First-principles data

According to LDA, a neutral Ba vacancy (8-fold site) in Ba2Ti2O5 (P4/mmm) (36-atom cell, from the pure elements) (remark: doubtful: it includes the strain energy of another functional's geometry) has a formation energy of 4.11 eV.
At the r²SCAN level, Ni4ZnAl(100) (C2/m) (7.6 Å thick) shows a mean distance to the nearest neighbour of 2.398 Å, a distance between the film's outermost nuclei of 6.085 Å and a shortest distance between two atoms of 2.345 Å.